Q: What does r²SCAN give for trigonal SrSi8 (space group P-3m1)?
A: The modulus of rigidity is 59 GPa and the modulus of elasticity is 142 GPa.

Task: estimate the r²SCAN result for tetragonal NbYSrBaO6 (space group P42/n).
Answer: modulus of rigidity 74 GPa and modulus of elasticity 191 GPa

Task: estimate the r²SCAN result for LuYMgSnO6 (space group P21).
Answer: modulus of rigidity 81 GPa and modulus of elasticity 208 GPa

Q: What does r²SCAN+U give for orthorhombic Tc3MnCa2O9 (space group Pnma)?
A: The modulus of rigidity is 87 GPa and the modulus of elasticity is 228 GPa.